Crystal	Case	Theory	Remark	Result
amorphous gallium-zinc oxide (5:1 Ga:Zn)	Ga atom (bonded to 4 O; 3.19 Å from the defect) at an O vacancy (charge +2; the missing O was bonded to 3 Ga; nearest metals Ga at 1.8 Å, Ga at 1.9 Å, Ga at 2.6 Å, Ga at 3.2 Å and Ga at 3.3 Å)	r2SCAN meta-GGA	such values missed their lab check; a learned potential made the glass; includes a lasting rearrangement of the glass	NQCC C_Q for Ga-71 14.6 MHz; η (EFG) 0.52
amorphous multicomponent oxide with In, Ga and Zn cations in a mole ratio of 2:1:1	Ga atom (bonded to 4 O at 1.87 to 1.90 Å), quenched, defect-free, sample ID 8	r2SCAN meta-GGA	such values missed their lab check; a learned potential made the glass	NQCC C_Q for Ga-71 -13.2 MHz; η (EFG) 0.77
amorphous gallium-zinc oxide (2:1 Ga:Zn)	Ga atom (bonded to 4 O; to 5 O without the defect; 2.28 Å from the defect) at an O vacancy (charge 0; the missing O was bonded to 2 Ga and 1 Zn; nearest metals Ga at 1.6 Å, Zn at 1.8 Å, Ga at 2.3 Å, Ga at 2.5 Å and Zn at 3.4 Å)	r2SCAN meta-GGA	such values missed their lab check; a learned potential made the glass; the sign means little, as η is near 1	NQCC C_Q for Ga-71 21.4 MHz; η (EFG) 0.90
amorphous indium-gallium oxide (2:1 In:Ga)	Ga atom (bonded to 5 O; 3.56 Å from the defect) at an O vacancy holding one H (charge +1; as H on metal; the missing O was bonded to 2 In and 1 Ga; nearest metals In at 1.9 Å, Ga at 2.0 Å, In at 2.5 Å, In at 3.4 Å and In at 3.4 Å)	HSE06 on r2SCAN geometries	such values missed their lab check; a learned potential made the glass	NQCC C_Q for Ga-71 14.3 MHz